{"formula": "hydroxylated α-cristobalite SiO₂(101) (single silanols, 4.9 OH/nm²)", "case": "band of the Si-O stretch of OH bonded to Si (mixed with the bend of OH bonded to Si; motion of the slab's own bonds; the lower in wavenumber of 2 such; one mode per cell) at the reacting site after the step O-HfCl3* + iPrOH → O-HfCl2(OiPr)* + HCl (earlier: HfCl4 binds at O-H and loses Cl as HCl), 1.6 nm² per periodic cell", "xc": "DFT-PBEsol", "remark": "not checked against measurements; another conformer than in r2SCAN+rVV10; the product may have lower forms", "out-of-plane IR intensity per cell [km/mol]": 62}